Simulation summary

We ran r2SCAN meta-GGA on Sc6Zn5Si (Cmmm) and found that its average DOS within approximately ±0.4 eV of the Fermi level is 0.637 states/eV per atom.
When a Bi-for-Pb substitution in Cs2PbCrCl6 (I4/m) (site fraction 1/4) is calculated with HSE06 hybrid DFT, the average DOS within approximately ±0.4 eV of the Fermi level is 0.102 states/eV per atom, the spin polarisation of the electronic states near the Fermi level is 94.85 %, the net magnetic moment of the simulation cell (spin only) is 17 μB and the largest atomic spin magnetic moment is 3.736 μB.
When neutral antisite Mn on the Nb sublattice (next to 12 Mn, 3 Nb and 1 W) in Nb3WMn8 (P3m1) (36 atoms per supercell) is calculated with r²SCAN+rVV10 (remark: doubtful), the average DOS within approximately ±0.4 eV of the Fermi level is 1.006 states/eV per atom, the spin polarisation of the electronic states near the Fermi level is -1.02 %, the net magnetic moment of the simulation cell (spin only) is 18.93 μB and the largest atomic spin magnetic moment is 3.457 μB.
We ran SG4 on a Sn-for-Al substitution in MgY2Al (P4/mmm) (site fraction 1/8) and found that its average DOS within approximately ±0.4 eV of the Fermi level is 0.702 states/eV per atom.
We ran optB88-vdW on a Cu-for-Ag substitution in AgGa2Se4 (P-42m) (site fraction 1/4) and found that its average DOS within approximately ±0.4 eV of the Fermi level is 0.435 states/eV per atom.
When YZn3 (Pnma) is calculated with BEEF-vdW, the average DOS within approximately ±0.4 eV of the Fermi level is 0.490 states/eV per atom.
When a Cl-for-Te substitution in PtTe (R-3m) (site fraction 1/14) is calculated with rVV10, the average DOS within approximately ±0.4 eV of the Fermi level is 0.492 states/eV per atom.
We ran r²SCAN+rVV10 on a neutral vacancy on the Co sublattice (14-fold site) in Fe5Co6Si (Immm) (24 atoms per supercell) and found that its average DOS within approximately ±0.4 eV of the Fermi level is 0.317 states/eV per atom, its spin polarisation of the electronic states near the Fermi level is -6.44 %, its net magnetic moment of the simulation cell (spin only) is 48.23 μB and its largest atomic spin magnetic moment is 3.162 μB.
When NiSeS (P2_13) is calculated with r2SCAN meta-GGA, the average DOS within approximately ±0.4 eV of the Fermi level is 0.686 states/eV per atom.
We ran r2SCAN meta-GGA on Zn substituting for Al in IrCuAl2 (Fm-3m) (1 in 16) and found that its average DOS within approximately ±0.4 eV of the Fermi level is 0.353 states/eV per atom.
We ran HSE06 hybrid DFT on neutral antisite Co on the Fe sublattice (next to 8 Co) in Fe5Co7Pt2 (C2/m) (28 atoms per supercell) and found that its average DOS within approximately ±0.4 eV of the Fermi level is 0.350 states/eV per atom, its spin polarisation of the electronic states near the Fermi level is -36.30 %, its net magnetic moment of the simulation cell (spin only) is 59.64 μB and its largest atomic spin magnetic moment is 3.333 μB.
We ran r2SCAN meta-GGA on a Pd-for-Au substitution in Mg2Y3Au2AgIn (Cm) (site fraction 1/6) and found that its average DOS within approximately ±0.4 eV of the Fermi level is 0.628 states/eV per atom.
When a neutral W-on-Ru antisite (site 2 of 8) in W3MoRu12 (Pmm2) (32-atom cell) is calculated with HSE06 hybrid DFT, the average DOS within approximately ±0.4 eV of the Fermi level is 0.738 states/eV per atom.
When a Pb-for-Ta substitution (site 2 of 3) in ZrTaC2 (P3m1) (site fraction 1/9) is calculated with BLYP, the average DOS within approximately ±0.4 eV of the Fermi level is 0.286 states/eV per atom.
We ran DFT (PBEsol) on an Ir-for-Pd substitution in CsCl-type MnPd (site fraction 1/16) and found that its average DOS within approximately ±0.4 eV of the Fermi level is 0.600 states/eV per atom, its net magnetic moment of the simulation cell (spin only) is 0.000 μB and its largest atomic spin magnetic moment is 3.837 μB.
When a Mg-for-Si substitution in Hf2Si (I4/mcm) (site fraction 1/8) is calculated with r²SCAN+D3(BJ)-ATM, the average DOS within approximately ±0.4 eV of the Fermi level is 0.511 states/eV per atom.
When neutral antisite Sc on the Al sublattice (6-fold site) in Sc3NiAl5 (P31m) (27 atoms per supercell) is calculated with OFR2, the average DOS within approximately ±0.4 eV of the Fermi level is 0.455 states/eV per atom.
When a neutral vacancy on the Fe sublattice (next to 2 Fe and 10 Pd) in Fe3Pd5 (Cmmm) (32 atoms per supercell) is calculated with DFT (PBEsol), the average DOS within approximately ±0.4 eV of the Fermi level is 0.866 states/eV per atom, the spin polarisation of the electronic states near the Fermi level is -51.91 %, the net magnetic moment of the simulation cell (spin only) is 40.28 μB and the largest atomic spin magnetic moment is 3.140 μB.
When S substituting for Se (site 4 of 4) in TiMoSe2Te2 (P3m1) (1 in 12) is calculated with AM05, the average DOS within approximately ±0.4 eV of the Fermi level is 0.507 states/eV per atom.
We ran r2SCAN meta-GGA on a Bi-for-Te substitution (site 3 of 3) in In2Sb2Se3Te3 (P1) (site fraction 1/9) and found that its average DOS within approximately ±0.4 eV of the Fermi level is 0.260 states/eV per atom.
We ran SOGGA on a neutral vacancy on the O sublattice in Lu5Sn3O (Fmmm) (36 atoms per supercell) and found that its average DOS within approximately ±0.4 eV of the Fermi level is 0.620 states/eV per atom.
We ran HSEsol on tetragonal YC2 (I4/mmm) and found that its average DOS within approximately ±0.4 eV of the Fermi level is 0.212 states/eV per atom.
We ran r²SCAN+SOC on a Nb-for-Ta substitution in HfZrTa2Ge2 (I4mm) (site fraction 1/10) and found that its average DOS within approximately ±0.4 eV of the Fermi level is 0.454 states/eV per atom.
We ran DFT-LDA on neutral interstitial Al in Ni6AlTe2 (Cm) (36 atoms per supercell) (remark: doubtful: a label or description may not fit the structure that was computed) and found that its average DOS within approximately ±0.4 eV of the Fermi level is 0.713 states/eV per atom.